Simulation summary

- polar tetragonal (P4mm) PbTiO<sub>3</sub>(001) slab between the (001) faces of two short-circuited iridium electrodes, 17 cation planes thick, ending in PbO, fcc Ir strained to fit the film, abrupt single-domain model, at the interface that the polarization points toward: r2SCAN+rVV10 (remark: not checked against measurements) N<sub>contacts</sub>/A for Pb(film)–Ir(electrode) 6.6 per nm², shortest distance from a film lead atom to an electrode iridium atom 2.72 Å, mean contact distance between the film's lead and the electrode's iridium atoms 2.72 Å